According to SevenNet-0 (machine-learned potential), CuNiInSb in P21 (2 + 2 superlattice) has a GH of 15.28 GPa and a Hill-averaged Young's modulus of 43.34 GPa.
At the WC level, NiFeMn in I4mm, #107 (remark: not the ground state; doubtful: the run may have ended in a false, metastable or unconverged electronic or spin state) shows a DOS within ~0.4 eV of EF of 1.449 states/eV per atom, a spin polarization near the Fermi level of 25.67 % and a max. atomic spin moment ms of 2.202 μB.
When InMnNi2 (Fm-3m) is measured, the saturation moment per atom is 1.11 μB (L21, spontaneous magnetisation at 4.2 or 5 K). At the revPBE level, InMnNi2 in Fm-3m, #225 shows a net spin moment of 1.0 μ_B/atom.
According to PBE+D3, a sheet of InSe (two layers, turned 180°, Se over Se) has an ionization potential (IP) of 5.8 eV.
According to PET-OMAD-S+D3(BJ) (machine-learned potential), a sheet of BiSbSTe2 (two layers, turned 180°, Te over S) has an interlayer binding energy of the bilayer of 0.650 J/m2.
At the WC level, Ga2Al2Ba in I4/mmm, #139 (1 + 1 superlattice) shows a theoretical electronic band gap of 0.0 eV.
According to PBE, SrCaCo2O4 in P4/mmm (1 + 1 superlattice) has a net spin moment of 0.5 μ_B/atom.
At the PBEsol level, Cd2Cs2Br3Cl3 in R-3m, #166 (1 + 1 superlattice) shows a volume of 31 Å³ per atom.
According to HSE06, a 2D sheet of WTe2 (tungsten telluride) (two layers, turned 180°, Te over W) has an ionization potential (IP) of 5.0 eV.
According to optB86b-vdW, a 2D sheet of InTe (indium monotelluride) (two layers, parallel, Te over a hollow) (remark: doubtful) has an ionization potential (IP) of 5.1 eV.
According to rev-vdW-DF2, a 2D sheet of B2CTe has a unit-cell edge length a of 3.070 Å, a mean distance to the closest neighbouring atom of 1.794 Å and a thickness between the outermost atoms of 3.068 Å.
At the PBE level, Ga2AlBP4 in Pm shows an E_form of -0.3 eV atom⁻¹.
According to PBE+D3(BJ), a 2D sheet of ZrAsBr (two layers, turned 180°, As over Br) (remark: doubtful) has an ionization potential (IP) of 4.8 eV.
According to PET-OMat-S (machine-learned potential), Co2NiPtGe2Si2 in Pmm2 (1 + 1 superlattice) (remark: doubtful) has a GH of 56.46 GPa, a Hill-averaged Young's modulus of 152.3 GPa, an elastic stiffness coefficient c11 of 187.8 GPa, an elastic stiffness coefficient c12 of 165.4 GPa, an elastic stiffness coefficient c13 of 126.1 GPa and an elastic stiffness coefficient c33 of 322.0 GPa.
According to PBEsol, ZnHgCdS3 in P3m1, #156 has an E_form of -0.5 eV atom⁻¹.
According to r²SCAN, WMoO6 in P4mm, #99 (1 + 1 superlattice) has a theoretical electronic band gap of 0.5 eV.